Calculated properties

amorphous SiO2 with 4.1 OH/nm², reaction O-H* + O-SiI3* → (O)2SiI2* + HI (later ligand exchange; following O-H* + SiI4 → O-SiI3* + HI; the grafted Si is bonded to one O of the surface), 1.45 nm² cell by RPBE//r2SCAN+rVV10 (remark: not checked against measurements; one patch of a glass that a learned potential made) => reaction energy (to the separated products) 0.14 eV, reaction energy (to the adsorbed products, before desorption) 0.32 eV, desorption energy of the gaseous product -0.18 eV
In-Ga-O in the amorphous phase (In:Ga at. ratio 1:5), O atom (bonded to 1 In and 2 Ga at 1.85 to 2.22 Å), defect-free, quenched sample 8 by r2SCAN with semicore states (remark: such values missed their lab check; a learned potential made the glass) => quadrupole coupling C_Q of ¹⁷O -5.40 MHz
Si, Sn_Si–Ni_i, charge +1, spin 1/2, about Cs symmetry, nucleus: Si with 1 Ni at 2.26 Å and 4 Si at 2.34 to 2.47 Å, 2.26 Å from the atom with the most spin by hybrid DFT (HSE06) (remark: sensitive to the k-mesh) => net spin on the atom (in its Voronoi cell) 0.080 electrons, net s spin on the atom (in its PAW sphere) 0.002 electrons, net p spin on the atom (in its PAW sphere) 0.036 electrons, net d spin on the atom (in its PAW sphere) -0.002 electrons
the reaction Rh(MeCp)(chd)* → Rh(cyclo[C(CH2)CHCHCHCH])(chd)* + H* on Rh(211) precovered with 11.2 H per nm², 1.78 nm² cell, chd: 1,3-cyclohexadiene by rev-vdW-DF2 (remark: this method missed its lab check on clean surfaces' barriers; an adsorbate's ring lies on the surface, and has nearly left its metal; the saddle has no imaginary mode on a rigid slab) => activation barrier from the adsorbed reactant 0.71 eV
HfO2/SiO2 on Si0.75Ge0.25(001) pseudomorphically strained to Si, Si atom (bonded to 1 O at 1.63 Å, 1 C at 1.86 Å and 2 Ge at 2.37 Å; bonded to the added C; 0.4 Å into the Si0.75Ge0.25 from the Si0.75Ge0.25/SiO2 interface at the channel's lower face) at a Si dangling bond (backed by two Ge and one O) with added CH3 (charge 0; 1.1 Å into the amorphous SiO2 from the Si0.75Ge0.25/SiO2 interface at the channel's lower face) in a stack by PBEsol ΔSCF on HSE06 geometries (remark: atoms' shifts narrowly missed their lab check; one small model of the interface; the alloy is an ordered stand-in; the frozen core made Si's shifts 12% too large in test molecules) => core-level Si 2p binding-energy shift (relative to the mean line inside the Si0.75Ge0.25 without the defect) 0.88 eV, initial-state part of the Si 2p shift (relative to the mean line inside the Si0.75Ge0.25 without the defect) 0.33 eV, final-state (screening) part of the Si 2p shift (relative to the mean line inside the Si0.75Ge0.25 without the defect) 0.55 eV
dimerized Ge(100)-(2×1) with one terminal Ge-H bond per dimer atom, etch step (*Ge)2(*GeH)GeBr + H2O(g) → (*Ge)2GeBr(OH) + *GeH2 (H2O breaking the Ge-Ge dimer bond), 1.28 nm² cell by r2SCAN+rVV10 (remark: its k-points omit Γ, so the gap may be too wide) => theoretical gap of the thin slab with its surface states (before the step) 1.39 eV, theoretical gap of the thin slab with its surface states (at the transition state) 1.29 eV, theoretical gap of the thin slab with its surface states (with the products adsorbed) 1.49 eV
AlN(10-10) with 1 ML NH2 atop surface Al and 1 ML H atop surface N (one per site), band of the antisymmetric N-H stretch of weakly hydrogen-bonded NH2 bonded to Al (4 modes per cell) at the reacting site before the step N-H* + Hf(NMe2)4 → N-Hf(NMe2)3* + HNMe2, 0.9 nm² cell by r2SCAN+rVV10 (remark: not checked against measurements) => infrared intensity (per cell, field normal to the surface) 1.2 km/mol
β polymorph of Ga2O3 (C2/m) with 6.3×10²⁰ vanadium atoms per cm³ in place of 1.67% of its gallium atoms, periodic array of neutral dopants, site beside 6 O, at the undoped r2SCAN lattice, no spin-orbit coupling by TASK on r2SCAN geometries (remark: not checked against measurements) => band velocity relative to the undoped band's (corrected for the array's band folding, conduction band, at the level that one electron per dopant would reach) 0.98, spectral weight kept by the unfolded band (conduction band, at the level that one electron per dopant would reach) 98 %, share of the band on V (conduction band, at the level that one electron per dopant would reach) 0.7 %, share of the band on the replaced atom before doping (conduction band, at the level that one electron per dopant would reach) 0.9 %
amorphous Nb2O5, reaction Nb-O + HF → Nb-F + H-O of one molecule with one Nb-O bond, at one 1.83 Å bond picked as typical, with the attacked Nb bonded to 5 O, and the leaving O to 2 Nb at an angle of 136° to the bond by rev-vdW-DF2 on r2SCAN+rVV10 geometries (remark: not checked against measurements; a learned potential made the glass; the search is unsure in glasses with a metal) => energy of the molecule beside the bond before it reacts (relative to the free gas and the empty glass) -0.48 eV
1H-WSe2 monolayer (free-standing) with two nearest-possible Se vacancies on opposite faces, plus one B atom, at the transition state for passing through by r2SCAN+rVV10 (remark: bonds of the sheet break open) => distance from the sheet's mid-plane 0.00 Å, Bader charge of B -0.72 e, magnetic moment in the PAW sphere of B 0.04 μB, shortest distance from the guest B to the sheet's W 2.00 Å, largest displacement of an atom of the sheet 0.45 Å, deformation energy of the sheet 2.19 eV
amorphous mixed oxide of indium, gallium and zinc in the atomic proportions 2:1:3, O atom (bonded to 1 Ga and 3 Zn; 3.91 Å from the defect) at two interstitial H from a split H2 (charge 0; as one H on metal and a hydroxyl; the metals nearest to either H are Zn at 1.7 Å, Zn at 1.8 Å, Zn at 2.2 Å, In at 2.6 Å and In at 2.8 Å) by DFT (r2SCAN) (remark: not checked against measurements; a learned potential made the glass; with the core hole its sign may differ) => initial-state O 1s binding-energy shift (relative to its element's mean in the defect-free film) -0.30 eV, initial-state O 1s binding-energy shift (relative to the same atom without the defect) -0.03 eV
[RuO2(H2PO4)(OH)(H2O)] dissolved in water, trigonal bipyramidal, singlet, ligand bound by 1 phosphoryl O, protonated at phosphoryl O ×2; ligand, in any protonation state: phosphate by B3LYP-D4/C-PCM with 12 explicit outer waters (remark: a closed shell was kept, though an open one is lower) => mean bond length from Ru to the ligand's phosphoryl O 2.022 Å, mean bond length from Ru to oxo 1.679 Å, mean bond length from Ru to hydroxide 1.884 Å, mean bond length from Ru to water 2.072 Å, number of hydrogen bonds donated to the outer waters 4, number of hydrogen bonds accepted from the outer waters 3
reaction Co(EtCp)2* → Co(cyclo[C(CHCH3)CHCHCHCH])(EtCp)* + H* on Si-terminated CoSi2(111) precovered with 4.0 CH3 per nm², 1.49 nm² cell by harmonic transition-state theory on rev-vdW-DF2 (remark: this method missed its lab check on clean surfaces' barriers; any barrier to entering the layer is left out; may be too fast, as any rise to the separated fragments isn't counted) => log10 of the reaction probability per collision from the gas (300 °C, if the layer doesn't block it) -4.0
CH3NCCH2(ads) → CH2CNCH2(ads) + H(ads) on Al/Cu-terminated η2-CuAl(001) in the b < c < a axis setting by rev-vdW-DF2 (remark: this method missed its lab check; the barrier may be too low, as DFT didn't follow the whole path) => activation barrier from the adsorbed reactant 1.51 eV, energy of the transition state relative to the gas-phase reactant -1.27 eV
Sb2Te3, recoiling Te atom, tetradymite structure, bonded to 6 Sb, 140-atom cell at 0 K, at r2SCAN+rVV10's lattice, kicked along [0.07 -1 0.93 0.13], 47° from pointing at a bonded neighbour, on a line that passes 1.9 Å from the Te atom 4.0 Å ahead, one trajectory after a recoil of 13.1 eV by r2SCAN molecular dynamics => potential energy over the perfect crystal's (at 881.9 fs) 6.91 eV
a 3-atom Au cluster on TiN(111), with a full layer of F in the places of the next N, lowest form found, unreacted with the surface by r2SCAN+rVV10 (remark: this method missed its lab check; the intact adatom is only metastable; rests on an intact structure that is metastable against reacting with the surface; an idealized termination) => binding energy per atom against isolated adatoms (positive if bound) 1.12 eV, energy to detach one atom as an isolated adatom 1.41 eV
amorphous In2O3 (a-In2O3), O atom (bonded to 3 In at 2.03 to 2.17 Å), defect-free, quenched sample 7 by LAK on r2SCAN geometries (remark: such values missed their lab check; a learned potential made the glass; the sign means little, as η is near 1) => quadrupole coupling C_Q of ¹⁷O -2.97 MHz
amorphous InGaZnO4 with 6.9 OH/nm², band of the antisymmetric C-H stretch of CH3 bonded to C (4 modes per cell) at the reacting site before the step O-H* + O-SiH2(NEt2)* → (O)2SiH2* + HNEt2 (earlier: SiH2(NEt2)2 binds at O-H and loses NEt2 as HNEt2), 1.2 nm² cell by rev-vdW-DF2 (remark: one small patch, and a learned potential made the glass) => mean length of the stretching bonds 1.102 Å
thermal ALD of W on W(110) using WOCl4 and HCOOH, doses: 10 Pa for 2 s then 100 Pa for 10 s, with 5 s purges by a mean-field microkinetic model on rev-vdW-DF2 (worse than guessing on published processes) (remark: this model missed its lab check; saturation is unsure, as dense layers rebuild the surface; no growth of W, with solid W17O47 favoured; that may be false, as this functional puts deposition too far uphill) => net W growth per cycle (300 °C) 0.00 atoms/nm², net W growth per cycle (400 °C) 0.00 atoms/nm²
amorphous In-Ga oxide (In:Ga = 2:1), O atom (bonded to 1 In and 2 Ga at 1.83 to 2.12 Å), defect-free, quenched sample 3 by r2SCAN with semicore states (remark: such values missed their lab check; a learned potential made the glass) => quadrupole coupling C_Q of ¹⁷O 4.77 MHz
Hf0.5Zr0.5O2 + 6.25 at.% Mg (cation basis), orthorhombic Pbca, antipolar, with 3.12% of O sites empty to balance the dopant charge, clamped to the polar phase's (111) plane at 0% biaxial strain, in its own lowest orientation, one quasi-random Hf15Zr15Mg2O62 cell by DFT-PBEsol (remark: not checked against measurements) => energy relative to the polar Pca21 film -10.8 meV per formula unit
Ti(N(CH3)2)Cl adsorbed on Si/Ti-terminated C54-TiSi2(131) (axes a < b < c) by rev-vdW-DF2 => shortest bond from adsorbate Ti to surface Si 2.51 Å, shortest bond from adsorbate Ti to surface Ti 2.86 Å, shortest bond from adsorbate N to surface Ti 2.13 Å, shortest bond from adsorbate Cl to surface Ti 2.47 Å, Ti-N bond length within the adsorbate 2.06 Å, C-N bond length within the adsorbate 1.48 Å
Ga-Zn-O in the amorphous phase (Ga:Zn at. ratio 2:1), Ga atom (bonded to 4 O; 2.62 Å from the defect) at interstitial H (charge +1; as a hydroxyl; nearest metals Ga at 2.4 Å, Zn at 2.4 Å, Ga at 2.6 Å, Ga at 3.1 Å and Ga at 3.3 Å) by LAK on r2SCAN geometries (remark: such values missed their lab check; a learned potential made the glass) => quadrupole coupling C_Q of ⁷¹Ga -13.0 MHz
isolated Pt adatom on strained Cu(110) (in-plane ε_xx = ε_yy = −3%) by r2SCAN+rVV10 (remark: not checked against measurements; the adatom is metastable, as it's lower once it enters or rearranges the surface) => hopping diffusion barrier in the easiest direction 0.479 eV, hopping diffusion barrier in the second easiest direction 2.048 eV, barrier for exchange with a surface atom 0.167 eV